According to r2SCAN, harmonic, cubic Laves phase HoAl2 (element: Al) has a r2SCAN rms vibrational amplitude of Al per Cartesian direction at 298 K of 0.08 Å.